Simulation summary

HISS predicts that a (001)-oriented slab of Cu2Al intermetallic (thickness ~11 Å, Sn replacing the outermost Al atoms) has a calculated band gap Eg of 0.00 eV. MACE-MPA-0 (machine-learned potential) gives the calcium tin telluride CaSn2Te3 (space group P-3m1, trigonal) an atomic volume of 33.3 Å³ per atom.